Formula; Space group; Case; Theory; Remark; Energy per atom referenced to the Cmmm atomic arrangement [meV/atom]
GeSi3O8; Immm; -; DFT-PBE; -; 2.957
Y3AlN4; Cmmm; Immm order with 42% unlike pairs; WC; -; 0.000
ordered Mg0.5Zn0.5O; C2/m; -; PBE+D3(BJ); -; -1.547
ordered Na0.75Rb0.25F; Imma; Imma-type order, 50% pairs of dissimilar atoms; MS2; doubtful: it includes the strain energy of another functional's geometry; 69.05
intermetallic NbW; Pm-3m; -; DFT-r2SCAN; doubtful: it includes the strain energy of another functional's geometry; 8.984
Ti3CN2; Cmcm; -; LDA (VWN); doubtful: it includes the strain energy of another functional's geometry; -0.382
B2 W0.5Mo0.5; -; -; PET-OMat-S (machine-learned potential); -; -7.097
W2TeO9; Imma; Imma order with 67% unlike pairs; DFT-r2SCAN; doubtful: it includes the strain energy of another functional's geometry; -11.43
B2 TaW; -; -; MACE-MPA-0 (machine-learned potential); -; -37.62
CsCl-type TaMo; -; -; EAM (force field); -; 21.48
rhenium molybdenum oxide (ReMoO6); P2/m; -; DFT-PBE; doubtful; 1.657
ordered Sn0.25Si0.75O2; Immm; -; DFT-HSE06; doubtful: it includes the strain energy of another functional's geometry; 10.12
ordered Hf0.25Ti0.75O2; Immm; -; DFT-PBEsol; doubtful: it includes the strain energy of another functional's geometry; 2.175
ordered Ge0.75Si0.25O2; Imm2; -; DFT-PBE; -; 2.754
yttrium indium nitride (YInN2); P4/mmm; -; DFT (LDA); doubtful: it includes the strain energy of another functional's geometry; 36.54
intermetallic TiNb; Pm-3m; -; DFT-PBE; doubtful: it includes the strain energy of another functional's geometry; 44.20